Calculations on RuCoSi4 (space group R-3m, No. 166) with DFT (LDA) (remark: doubtful: it includes the strain energy of another functional's geometry) yield an E_form of -0.43 eV atom⁻¹.
With LAK, we obtain for Li3CuF6 (space group Pna2_1, No. 33) a net magnetization of 0.20 μ_B/atom.